{"compound": "RuInGa2", "space_group": "Pmn21", "method": "r2SCAN+rVV10", "bulk modulus K [GPa]": 116}
{"compound": "IrLa2Si3", "space_group": "P6/mmm", "method": "r²SCAN", "bulk modulus K [GPa]": 104}
{"compound": "InPtZrLi", "space_group": "F-43m", "method": "r²SCAN", "bulk modulus K [GPa]": 131}
{"compound": "Hf2BiLaO7", "space_group": "Cc", "method": "r²SCAN", "bulk modulus K [GPa]": 119}